We ran LDA on Pb2SiGeO6 (space group Cm) and found that its density ρ is 7.278 g/cc, its average nearest-neighbour interatomic distance is 1.865 Å, its unit cell dimension a is 13.90 Å, its b-axis lattice constant is 2.856 Å, its lattice parameter c is 7.146 Å and its cell angle beta (conventional cell) is 100.5 degrees.
When ZnSiCS (space group R3m) is calculated with r2SCAN, the average DOS within approximately ±0.4 eV of the Fermi level is 0.163 states/eV per atom.
When Va_{In}^0 (site 4 of 4) in In4GaP2As3 (space group Cm) (30-atom cell) is calculated with PBEsol (remark: doubtful: the moment doesn't fit the electron count, so bands are partly filled on this k-mesh), the net magnetic moment of the simulation cell (spin only) is 0.555 μB and the largest local spin magnetic moment μ_spin is 0.077 μB.
When a (11-20)-oriented surface of KMo2AgC2 (space group P-6m2) (6.2 Å film) is calculated with PBEsol, the work function Φ is 3.28 eV.
When a (010)-oriented surface of ordered MnP0.5As0.5 (space group Pmc21) (5.9 Å film) is calculated with PBEsol, the total magnetic moment per atom is 0.96 μ_B/atom.
We ran PBEsol on In2GaAlSb4 (space group P3m1) and found that its unit cell dimension a is 4.464 Å, its lattice parameter c is 14.70 Å, its density ρ is 5.325 g/cc, its average nearest-neighbour interatomic distance is 2.715 Å and its minimum nearest-neighbour distance is 2.657 Å.
We ran PBEsol on Nb2WCo9 (space group R3m) and found that its density ρ is 10.96 g/cc, its average nearest-neighbour interatomic distance is 2.450 Å, its unit cell dimension a is 5.066 Å, its lattice parameter c is 18.41 Å and its mean bond length at the Nb site for 12-fold coordination is 2.544 Å.
We ran PBE+rVV10L on a neutral S-on-Mo antisite in a sheet of MoW2S6 (36-atom cell) and found that its conduction band minimum below the vacuum level is 4.81 eV.
When a (010)-oriented surface of Hf4CN (space group Cmmm) (15.2 Å film) is calculated with PBE, the surface energy is 2.10 J m⁻².
We ran PET-OMAD-S (machine-learned potential) on In5GaP6 (space group P31m) and found that its volume is 24.5 Å³ per atom.
When a sheet of Sb2S3 (space group Pnma) (1 layer) is calculated with MACE-MPA-0+D3(BJ) (machine-learned potential), the energy of cleavage is 0.55 J m⁻².
When a (11-20)-oriented surface of Al2CO (space group P-6m2) (8.6 Å film) is calculated with HSE06@PBE, the calculated energy gap is 3.35 eV.
We ran PBE on the (11-20) surface of VTaC2 (space group R-3m) (9.2 Å film) and found that its surface energy is 3.12 J m⁻².
We ran SevenNet-0 (machine-learned potential) on a (100)-oriented surface of β-MnO2 (space group P42/mnm) (11.1 Å film) (remark: not the ground state) and found that its surface energy is 0.95 J m⁻².
When Sn_{B} in In2BAs3 (space group P3m1) (under +3% of biaxial strain in the (0001) plane (on the ordered crystal's own axes), 1 in 4) is calculated with PBE (remark: doubtful: the cells may differ in a second way, such as a distortion that only some of them made, so their differences needn't come from the stated change), the ΔE_sub is -2.70 eV.
When a (11-20)-oriented surface of Hf2N2S (space group P63/mmc) (7.1 Å film) is calculated with PBEsol, the surface energy is 1.68 J m⁻².
We ran HSE06@PBE on ordered ZnS0.5Se0.5 (space group P-4m2) and found that its calculated largest gap near E_F is 2.752 eV and its calculated highest occupied to lowest unoccupied eigenvalue gap is 2.752 eV.
When Sb_{Pd}^0 in pyrite-type PdSb2 (24-atom cell, Pd-rich) is calculated with PET-OMat-S (machine-learned potential), the E_form is 1.98 eV.
We ran SevenNet-0 (machine-learned potential) on H_{i}^0 in Ti3CN2 (space group P-3m1) (48-atom cell, from the pure elements) and found that its E_form is 1.55 eV.
We ran PBE on Fe6Co5Ni (space group Pmmm) and found that its average DOS within approximately ±0.4 eV of the Fermi level is 0.842 states/eV per atom, its spin polarization near the Fermi level is -62.29 % and its largest local spin magnetic moment μ_spin is 2.807 μB.
We ran LDA on a slab cut parallel to the (110) plane of CaAu2Cd (about 7 Å thick, with Mg for the outermost Ca) (remark: doubtful) and found that its average DOS within approximately ±0.2 eV of the Fermi level is 0.352 states/eV per atom.
We ran PBE on a (101)-oriented surface of L10 NiFe (8.2 Å film) and found that its total magnetic moment per atom is 1.70 μ_B/atom.
When L12 Zr3Al is calculated with PBEsol, the calculated energy gap is 0.00 eV. In experiments on Zr3Al (Pm-3m), the band gap is 0 eV (a metal, no gap).
We ran PBEsol on a (110)-oriented surface of Heusler NbRu2Al (6.5 Å film) and found that its work function Φ is 4.61 eV.